Simulation summary

Q: What does r²SCAN give for Al3Sc in Pm-3m (L12 structure, in compression along [110], other stresses relaxed)?
A: The volume change (at 12% compressive strain) is -8.4 %, the volume change (at 14% compressive strain) is -9.6 % and the volume change (at 16% compressive strain) is -11.4 %.

Task: estimate the r²SCAN result for Al₂Pt in Fm3̄m (fluorite structure, hydrostatically compressed to 8 GPa then sheared on (001) along [110], all other stresses relaxed, zero strain and stress at the pressurized state) (remark: past the first instability in r2SCAN).
Answer: volume change (at 30.5% shear strain) -4.0 %, volume change (at 31.5% shear strain) -4.4 % and volume change (at 32.4% shear strain) -5.1 %

Task: estimate the r²SCAN result for Al₃Nb in I4/mmm (D0₂₂, (001)[010] shear, other stress components relaxed).
Answer: volume change (at 21% shear strain) 3.6 %

Task: estimate the r²SCAN result for a periodically ordered alloy containing 1 As_P per 8 P lattice sites in InP in F4̄3m (neutral In₈P₇As supercell, space group F4̄3m, (111)[112̄] shear, all other stress components relaxed).
Answer: volume change (at 21% shear strain) -1.5 %, volume change (at 24.5% shear strain) -2.0 %, volume change (at 28% shear strain) -2.7 %, volume change (at 31.5% shear strain) -3.4 %, volume change (at 35% shear strain) -4.2 % and volume change (at 38.5% shear strain) -5.2 %

Q: What does r²SCAN give for Al₃V in I4/mmm (D0₂₂, (001)[010] shear, other stress components relaxed) (remark: past the first instability in r2SCAN)?
A: The volume change (at 24.5% shear strain) is 5.0 %, the volume change (at 26.8% shear strain) is 5.6 %, the volume change (at 28% shear strain) is 6.0 % and the volume change (at 29.8% shear strain) is 6.4 %.

Task: estimate the r²SCAN result for SnAg₃ in Pmmn (D0a with b < c < a, relaxed shear, slip plane (010), shear direction [100]).
Answer: volume change (at 1.4% shear strain) 0.0 %, volume change (at 3.5% shear strain) 0.1 %, volume change (at 7% shear strain) 0.2 %, volume change (at 8.8% shear strain) 0.4 %, volume change (at 9.6% shear strain) 0.4 % and volume change (at 10.5% shear strain) 0.5 %

Task: estimate the r²SCAN result for NbN in Fm-3m (in shear on (110) along [001], other stresses relaxed) (remark: in r2SCAN the structure is unstable, or nearly so, even before it's strained).
Answer: volume change (at 35% shear strain) -0.2 %, volume change (at 38.5% shear strain) -0.2 %, volume change (at 42% shear strain) -0.1 %, volume change (at 45.5% shear strain) 0.3 %, volume change (at 47.2% shear strain) 0.5 % and volume change (at 48.1% shear strain) 0.8 %

Task: estimate the r²SCAN result for Al₃Ta in I4/mmm (D022 structure, uniaxial tension along [001] at a constant hydrostatic pressure of 8 GPa, all other stress components relaxed, stress and strain measured from the hydrostatic state) (remark: past the first instability in r2SCAN).
Answer: volume change (at 32.5% tensile strain) 25.5 %

Task: estimate the r2SCAN+rVV10 result for Sb2Te3 in R-3m (tetradymite structure, in tension along [2-1-10], other stresses relaxed) (remark: past the first instability in r2SCAN+rVV10).
Answer: volume change (at 27.5% tensile strain) -1.2 %

Q: What does r²SCAN give for Ru in Fm3̄m (under uniaxial compression along [110], all other stress components relaxed) (remark: past the first instability in r2SCAN)?
A: The volume change (at 16% compressive strain) is -3.2 %.

Q: What does r²SCAN give for WC in P6̄m2 (WC structure, uniaxial tensile stress along [0001] superimposed on a constant 2 GPa hydrostatic tension, stress and strain measured from the hydrostatically prestressed state) (remark: past the first instability in r2SCAN)?
A: The volume change (at 27.5% tensile strain) is 18.0 %, the volume change (at 30% tensile strain) is 19.3 %, the volume change (at 32.5% tensile strain) is 20.7 % and the volume change (at 35% tensile strain) is 21.8 %.

Q: What does r²SCAN give for BAs in F-43m (under a constant hydrostatic pressure of 4 GPa, in shear on (111) along [11-2], other stresses relaxed, stress and strain counted from the hydrostatic state)?
A: The volume change (at 1.4% shear strain) is 0.0 %, the volume change (at 3.5% shear strain) is 0.0 %, the volume change (at 7% shear strain) is 0.0 %, the volume change (at 10.5% shear strain) is 0.0 %, the volume change (at 14% shear strain) is 0.0 % and the volume change (at 17.5% shear strain) is -0.2 %.

Task: estimate the r²SCAN result for SiC in P6₃mc (6H, uniaxial tensile stress along [21̄1̄0]).
Answer: volume change (at 15% tensile strain) 9.8 %, volume change (at 17.5% tensile strain) 11.3 %, volume change (at 20% tensile strain) 12.7 %, volume change (at 22.5% tensile strain) 13.9 %, volume change (at 25% tensile strain) 14.9 % and volume change (at 27.5% tensile strain) 15.7 %

Q: What does r²SCAN give for BN in P6₃mc (wurtzite, (0001)[11̄00] shear, all other stress components relaxed)?
A: The volume change (at 1.4% shear strain) is 0.0 %, the volume change (at 3.5% shear strain) is 0.0 %, the volume change (at 7% shear strain) is 0.1 %, the volume change (at 10.5% shear strain) is 0.2 %, the volume change (at 14% shear strain) is 0.4 % and the volume change (at 17.5% shear strain) is 0.6 %.

Task: estimate the r²SCAN result for TaSi₂ in P6₂22 (C40, [011̄0](0001) shear, all other σ_ij = 0).
Answer: volume change (at 1.4% shear strain) 0.0 %, volume change (at 3.5% shear strain) 0.0 %, volume change (at 7% shear strain) 0.1 %, volume change (at 10.5% shear strain) 0.2 %, volume change (at 14% shear strain) 0.5 % and volume change (at 17.5% shear strain) 0.8 %

Task: estimate the r²SCAN result for SrF₂ in Fm3̄m (fluorite lattice, pulled along [111], free to deform laterally and in shear).
Answer: volume change (at 15% tensile strain) 7.2 %, volume change (at 17.5% tensile strain) 8.8 % and volume change (at 20% tensile strain) 10.4 %